Computed values

GeSb2Se2Te2 (R3m) / r2SCAN+rVV10 / orientationally averaged effective hole mass (harmonic average) 0.378 m_0
MoO6W (Pmc2_1), 2D form, 1 layer / PBE / orientationally averaged effective hole mass (harmonic average) 1.179 m_0
Ga3InSe4 (Cm), 2D form, 2 layers / PBE+D3 / orientationally averaged effective hole mass (harmonic average) 1.839 m_0
InGaSc2O6 (Cm) / revPBE / orientationally averaged effective hole mass (harmonic average) 4.445 m_0